Simulation summary

Crystal  Symmetry  Case  Method  Result
WSn3Zn4P16O48  No. 1  -  HSE06 hybrid DFT  calculated least direct gap 3.24 eV
Rh4Hf3  No. 148  -  r2SCAN meta-GGA  density 13.57 g/cm³; energy above competing phases 10 meV/atom; cohesive energy 6.81 eV/atom; states at Fermi level 0.58 per eV per atom
Ag2BaKPo4  No. 107  -  r2SCAN meta-GGA  energy of the cheapest swap of two unlike atoms -0.08 eV
Ga3Ta5  No. 140  (3 2 1) surface plane  r2SCAN meta-GGA  surface energy 2.54 J/m²
perovskite BiSrO3  -  neutral O monovacancy (V_O), O-rich chemical potentials  r2SCAN meta-GGA  formation energy 1.78 eV
Ca3Pt2Bi3  Cmcm  (041) surface  r2SCAN meta-GGA  work function 3.27 eV
CuAg5  P4/mmm  (203) surface  r2SCAN meta-GGA  work function 4.29 eV
Cs4BaI6  R-3c  (11-20) surface  r2SCAN+rVV10  ionization potential 5.69 eV
Al24NiB7N32  No. 1  -  r2SCAN meta-GGA  formation energy -1.31 eV per atom
AlIn3P4  No. 121  -  r2SCAN meta-GGA  net magnetic moment 0.00 μB per atom
ZnBi2O5  No. 61  interstitial H (H_i)  the study of a defect in DD-RSH-CAM (with r2SCAN's lattice and size correction)  defect's acceptor level by DD-RSH-CAM, above the valence-band top 1.82 eV; defect's deepest level by DD-RSH-CAM, from the nearer band edge 0.37 eV; interstitial hydrogen's donor level below the conduction-band bottom, by DD-RSH-CAM 0.37 eV; formation energy of interstitial H⁺ at the valence-band top, from H2 gas, by DD-RSH-CAM -2.55 eV
Y3Te2Se  No. 12  -  DFT (PBEsol)  calculated band gap 0.00 eV